{"compound": "3C-SiC", "system": "Ni-for-Si substitution, charge-state-specific ground-state geometry", "method": "HSE06", "remark": "not checked against measurements", "minimum eigenvalue of the elastic dipole tensor P(q = +1), electron chemical potential at the VBM (positive for a defect that expands the host) [eV]": -1.8, "median eigenvalue of Pij for q = +1 and EF = Ev (positive = lattice expansion) [eV]": -1.8, "maximum principal elastic dipole, charge +1, EF − E_VBM = 0 (positive for expansion) [eV]": 6.3}